Within HSE06, interstitial H in amorphous In-Ga-Zn oxide (In:Ga:Zn = 2:1:2) (28 sampled sites that can trap electrons, Fermi level at the conduction band minimum) (remark: a learned potential made the glass) is found to have a share of sites whose stable charge is +1 of 100 %. interstitial H in amorphous InGaZnO4 (cooled at 270 K/ps) (32 sampled sites that can trap electrons, Fermi level at the conduction band minimum) was studied in HISS (remark: a learned potential made the glass), where its share of sites whose stable charge is +1 equals 88 % and its share of sites whose stable charge is -1 equals 12 %. one H atom captured in an O vacancy in a-InGaZnO_x (In:Ga:Zn = 4:1:1) (electron chemical potential at the CBM, 17 sampled sites that can bind excess electrons) was studied in HISS (remark: a learned potential made the glass; not checked against measurements), where its share of sites whose stable charge is +1 equals 100 %. Within HISS, interstitial hydrogen in amorphous indium zinc oxide (In:Zn = 1:2) (electron chemical potential at the CBM, 28 sampled sites that can bind excess electrons) (remark: a learned potential made the glass) is found to have a share of sites whose stable charge is +1 of 100 %. Within r2SCAN, the H_O defect, a single H in place of O, in a-Ga2O3 (electron chemical potential at the CBM, 24 sampled sites that can bind excess electrons) (remark: a learned potential made the glass; not checked against measurements) is found to have a share of sites whose stable charge is +1 of 88 % and a share of sites whose stable charge is -1 of 12 %.